Calculated properties

Task: estimate the HSE06 result for Zn2RhIr3S8 (P-43m).
Answer: calculated band gap 1.95 eV

Q: What does r²SCAN+U give for Cu2O5Se (C2/c)?
A: The max. atomic moment is 0.69 μ_B, the saturation magnetisation μ_0M_s is 0.00 T and the energy change from FM to the most stable non-FM ordering is -10 meV per magnetic atom.

Task: estimate the r2SCAN result for GaSc2N3 (P3m1) (no spin).
Answer: ΔEf -1.60 eV per atom

Q: What does r2SCAN give for Ruddlesden-Popper Cr2Sr3O7?
A: The K0 is 158 GPa.

Task: estimate the r²SCAN+U result for Sc2FeMnO6 (P31m) (remark: the magnetic order is undecided).
Answer: magnetic moment per atom 0.03 μB/atom

Task: estimate the r²SCAN+DMFT at 600 K with a fixed double counting, paramagnetic result for Sn3Ru2Co4Hf3 (I4/mmm) (double counting: fixed, bands: r2scan, kelvin: 600).
Answer: Eg (DMFT, paramagnetic) 0.0 eV, largest long-lived local moment along one axis in paramagnetic DMFT 0.49 μ_B and largest single-axis instantaneous local moment from dynamical mean-field theory 1.42 μ_B

Q: What does r²SCAN+U give for Fe2CoBa2O7 (P-42_1m)?
A: The crystallographic density Dx is 4.73 g/cm^3 and the energy relative to the most stable decomposition products is 63 meV atom⁻¹.

Task: estimate the r2SCAN result for ZrAlLaO5 (P-1).
Answer: crystallographic density Dx 5.98 g/cm^3, energy relative to the most stable decomposition products 68 meV atom⁻¹ and crystal binding energy relative to isolated atoms 7.02 eV per atom

Q: What does r²SCAN+U give for Mn4BeSiB4PoO12 (I-4)?
A: The ΔEf is -2.40 eV per atom.

Task: estimate the r2SCAN result for MgPo (F-43m).
Answer: ΔEf -0.78 eV per atom

Q: What does r2SCAN give for AlCu5O4 (R3m)?
A: The crystallographic density Dx is 5.99 g/cm^3, the energy relative to the most stable decomposition products is 93 meV atom⁻¹, the crystal binding energy relative to isolated atoms is 4.57 eV per atom and the density of states at the Fermi energy is 0.09 per eV per atom.

Task: estimate the r²SCAN+DMFT at 600 K with a fixed double counting, paramagnetic result for Fe8Nb3Zr (P-4m2) (double counting: fixed, bands: r2scan, kelvin: 600).
Answer: Eg (DMFT, paramagnetic) 0.0 eV, largest long-lived local moment along one axis in paramagnetic DMFT 0.53 μ_B and largest single-axis instantaneous local moment from dynamical mean-field theory 1.86 μ_B

Q: What does r2SCAN give for Zn4IrC3 (R-3m)?
A: The crystallographic density Dx is 9.21 g/cm^3, the energy relative to the most stable decomposition products is 1017 meV atom⁻¹, the crystal binding energy relative to isolated atoms is 3.62 eV per atom and the density of states at the Fermi energy is 0.32 per eV per atom.

Task: estimate the r2SCAN result for IrCo6 (C2/m).
Answer: volume per atom 11.6 A^3/atom

Q: What does r²SCAN+U give for Mn2CaF6 (C2/c)?
A: The max. atomic moment is 4.23 μ_B, the saturation magnetisation μ_0M_s is 0.00 T and the energy change from FM to the most stable non-FM ordering is -10 meV per magnetic atom.

Q: What does r2SCAN give for Sr4Sb2O9 (P321)?
A: The volume per atom is 15.3 A^3/atom.

Task: estimate the r²SCANh result for Ag4TeO5 (I4/m).
Answer: ΔEf -0.53 eV per atom

Task: estimate the r²SCAN+rVV10 result for CdCo2NbP3 (Pmm2).
Answer: ΔEf -0.33 eV per atom

Q: What does r²SCAN+rVV10 give for In5BiSe (P1)?
A: The volume per atom is 28.7 A^3/atom.

Task: estimate the r2SCAN result for the (310) surface of MnCoAl (P42/mnm).
Answer: surface energy per unit area 2.16 J/m^2

Task: estimate the r2SCAN result for Au3Mn2Si (Fd-3m).
Answer: crystallographic density Dx 12.85 g/cm^3, energy relative to the most stable decomposition products 208 meV atom⁻¹, crystal binding energy relative to isolated atoms 3.64 eV per atom and density of states at the Fermi energy 0.43 per eV per atom

Task: estimate the r²SCAN+rVV10 result for SnMnBi2S6 (P2_1/c).
Answer: volume per atom 22.9 A^3/atom

Q: What does r2SCAN give for SrMoFe (Imma)?
A: The ΔEf is 0.71 eV per atom.

Task: estimate the r²SCAN+U result for Li5Cu3Mn4O12 (C2/m).
Answer: crystallographic density Dx 4.78 g/cm^3 and energy relative to the most stable decomposition products -2 meV atom⁻¹

Q: What does r2SCAN give for ZnVN2 (I-42d)?
A: The max. atomic moment is 0.83 μ_B, the saturation magnetisation μ_0M_s is 0.25 T, the magnitude of the spin polarisation P at the Fermi energy is 91 % and the energy change from FM to the most stable non-FM ordering is 61 meV per magnetic atom.

Q: What does r2SCAN give for the (0001) surface of TiGeO3 (R-3)?
A: The ionization potential (IP) is 5.67 eV.

Q: What does r2SCAN give for AlGeO3 (P-31m)?
A: The calculated band gap is 4.10 eV.

Q: What does r2SCAN give for a (010)-oriented surface of AlInBeSiN4 (Pc)?
A: The ionization potential (IP) is 5.66 eV.

Task: estimate the r2SCAN result for Ti2TcO6 (P21/c).
Answer: K0 232 GPa

Task: estimate the r²SCAN+rVV10 result for MgSO3·5H2O (P1).
Answer: K0 37 GPa

Q: What does r2SCAN give for SrMn2Ge (Pna21)?
A: The crystallographic density Dx is 5.08 g/cm^3, the energy relative to the most stable decomposition products is 259 meV atom⁻¹, the crystal binding energy relative to isolated atoms is 3.20 eV per atom and the density of states at the Fermi energy is 0.30 per eV per atom.

Task: estimate the r²SCAN+U result for AgMoO(PO4) (C2/c).
Answer: energy gain of the most stable altermagnetic configuration over the lowest non-altermagnetic one -159.7 meV per magnetic atom